{"formula": "Ti2MnCdO6", "sg": "R3, rhombohedral", "case": "+1.5% (0001) biaxial strain", "xc": "r2SCAN", "magnetization M [μB per atom]": 0.5}
{"formula": "PtCdF6", "sg": "R-3, rhombohedral", "case": "lattice parameters set to NiPtF6 values", "xc": "PBEsol", "avg. NN distance rNN [angstrom]": 1.954, "mean distance between the cadmium site and the 6 closest atoms [angstrom]": 2.185}
{"formula": "Fe2AsBr", "sg": "P-6m2, hexagonal", "case": "at 15 GPa", "xc": "PBEsol", "mean atomic volume [Å^3/atom]": 14}
{"formula": "ScInBN3", "sg": "C2/m", "xc": "LDA", "crystallographic density Dx [g/cm^3]": 5.033, "avg. NN distance rNN [angstrom]": 1.810, "lattice parameter a [angstrom]": 13.10, "length of lattice vector b [angstrom]": 3.121, "c [angstrom]": 7.831, "lattice angle β of the conventional cell [deg]": 118.8}
{"formula": "In6HgAg", "sg": "P-6m2, hexagonal", "xc": "PBE", "remark": "without LO-TO splitting", "highest Γ-point phonon frequency [cm^-1]": 117}
{"formula": "B1 LiH", "case": "uniaxial strain ∥ [110]: +1.5%", "xc": "LDA", "energy difference ΔE with respect to the unstrained lattice [meV atom⁻¹]": 0.599, "uniaxial stress (tension positive) [GPa]": 1.637}
{"formula": "Zr3Mo2N5", "sg": "R-3m", "case": "-1.5% biaxial strain in the (0001) plane", "xc": "PBEsol", "density of states within about 0.2 eV of the Fermi energy [states/eV per atom]": 0.459, "energy difference ΔE with respect to the unstrained lattice [meV atom⁻¹]": 6.760, "mean in-plane normal stress in the tension-positive convention [GPa]": -6.446}
{"formula": "zinc-blende BP", "sg": "F-43m", "case": "-3% uniaxial strain along [110]", "xc": "GFN1-xTB (tight binding)", "lowest zone-center optical phonon frequency (negative if imaginary) [cm^-1]": 786.5}
{"formula": "Ag2NaSbS4", "sg": "I-42m, tetragonal", "xc": "WC", "mean atomic volume [Å^3/atom]": 25}
{"formula": "B3AlP3As", "sg": "P3m1, trigonal", "xc": "rSCAN", "remark": "doubtful: it includes the strain energy of another functional's geometry", "E_form [eV atom⁻¹]": -0.2}
{"formula": "CuAuTa2", "sg": "Pmmm, orthorhombic", "xc": "MACE-MPA-0 (machine-learned potential)", "mean atomic volume [Å^3/atom]": 16}
{"formula": "CoNi3Fe3Mn", "sg": "Pmm2, orthorhombic", "xc": "revPBE", "density of states within about 0.4 eV of the Fermi energy [states/eV per atom]": 1.137, "spin polarization ratio near the Fermi energy [%]": -36.33, "maximum spin magnetic moment on a single atom [μ_B]": 3.046}
{"formula": "In3Sb3SeTe8", "sg": "Cm, monoclinic", "xc": "PBE+D3(BJ)", "E_form [eV atom⁻¹]": -0.2}
{"formula": "ZnMgO2", "sg": "P3m1, trigonal", "xc": "PBE+U", "computed VBM–CBM gap [eV]": 2.4, "experiment": "Mg0.5Zn0.5O (alloy): band gap 4.5 eV (film)"}
{"formula": "NbTaP2", "sg": "Imm2, orthorhombic", "case": "+0.5% (010) biaxial strain", "xc": "LDA", "lattice parameter a [angstrom]": 3.311, "length of lattice vector b [angstrom]": 3.294, "c [angstrom]": 11.30, "crystallographic density Dx [g/cm^3]": 9.046, "avg. NN distance rNN [angstrom]": 2.509, "shortest Nb–neighbor distance in the first coordination shell [angstrom]": 2.511}
{"formula": "half-Heusler ScNiSb", "sg": "F-43m", "xc": "PBEsol", "mean atomic volume [Å^3/atom]": 18}
{"formula": "Hf4ZrN5", "sg": "R-3m, rhombohedral", "xc": "MACE-MPA-0 (machine-learned potential)", "bulk modulus [GPa]": 271}
{"formula": "BiFeO3", "sg": "R3c", "case": "-0.5% biaxial strain in the (0001) plane", "xc": "PBE", "remark": "not the ground state; doubtful", "energy difference ΔE with respect to the unstrained lattice [meV atom⁻¹]": 0.491, "mean in-plane normal stress in the tension-positive convention [GPa]": -1.358}
{"formula": "Cs2MnTe2", "sg": "Ibam", "case": "-4.5% uniaxial strain along [010]", "xc": "PBEsol+U", "maximum spin magnetic moment on a single atom [μ_B]": 4.538}
{"formula": "PdPtFe2", "sg": "Pmm2, orthorhombic", "case": "lattice parameters set to Fe2PtNi values", "xc": "LDA", "density of states within about 0.4 eV of the Fermi energy [states/eV per atom]": 0.897, "spin polarization ratio near the Fermi energy [%]": -22.34, "maximum spin magnetic moment on a single atom [μ_B]": 2.895}
{"formula": "AlCu2Ru", "sg": "P4/mmm, tetragonal", "xc": "MACE-MPA-0 (machine-learned potential)", "elastic stiffness coefficient c11 [GPa]": 133.9, "elastic stiffness coefficient c12 [GPa]": 158.5, "elastic stiffness coefficient c13 [GPa]": 159.8, "elastic stiffness coefficient c33 [GPa]": 254.9, "elastic stiffness coefficient c44 [GPa]": 85.04}
{"formula": "hexagonal La2O3", "sg": "P-3m1", "xc": "r2SCAN", "computed VBM–CBM gap [eV]": 4.2, "experiment": "band gap 6.0 eV"}
{"formula": "wurtzite CdS", "sg": "P63mc", "case": "+4.5% shear strain between [11-20] and [0001]", "xc": "LDA", "hole conductivity effective mass (directional harmonic mean) [m0]": 0.299, "energy difference ΔE with respect to the unstrained lattice [meV atom⁻¹]": 2.371, "shear stress σs [GPa]": 0.708, "experiment": "unstrained CdS (P63mc): hole mass 0.8 m_e (density-of-states)"}
{"formula": "Sr2BaO3", "sg": "P-3m1, trigonal", "case": "uniaxial strain ∥ [0001]: -3%", "xc": "PBEsol", "lattice parameter a [angstrom]": 3.740, "c [angstrom]": 8.857, "crystallographic density Dx [g/cm^3]": 5.582, "avg. NN distance rNN [angstrom]": 2.599, "shortest Ba–neighbor distance in the first coordination shell [angstrom]": 2.686, "largest Ba–ligand distance in the first coordination shell [angstrom]": 2.686}
{"formula": "Cd4SbB3O10", "sg": "Cm", "xc": "PBE", "E_form [eV atom⁻¹]": -1.6}
{"formula": "W2MoO9", "sg": "Cmmm", "case": "at 2.5 GPa", "xc": "HSE06@PBE", "computed minimum direct energy gap [eV]": 2.587}
{"formula": "ZrPbTe3", "sg": "P4mm, tetragonal", "xc": "HSE06@PBE", "computed minimum direct energy gap [eV]": 1.280}
{"formula": "PdFe", "sg": "R-3m, rhombohedral", "xc": "MACE-MPA-0 (machine-learned potential)", "elastic stiffness coefficient c44 [GPa]": 54.03}
{"formula": "Ti4In2BO", "sg": "P-3m1", "xc": "PBEsol", "lattice parameter a [angstrom]": 3.168, "c [angstrom]": 13.80, "crystallographic density Dx [g/cm^3]": 6.202, "avg. NN distance rNN [angstrom]": 2.340}
{"formula": "Au2InSnSb2", "sg": "R3m", "case": "-1.5% uniaxial strain along [0001]", "xc": "PBE", "mean atomic volume [Å^3/atom]": 26}
{"formula": "SnPtS4", "sg": "C2/m", "xc": "PBE+D3(BJ)", "remark": "without LO-TO splitting", "highest Γ-point phonon frequency [cm^-1]": 330}
{"formula": "2H-SiC", "sg": "P63mc, hexagonal", "case": "+2.4% (10-10) biaxial strain, out-of-plane dimension fixed", "xc": "PBE0@PBE", "computed minimum direct energy gap [eV]": 5.609, "experiment": "unstrained SiC (cubic, F-43m): smallest direct gap 6.0 eV (300 K)"}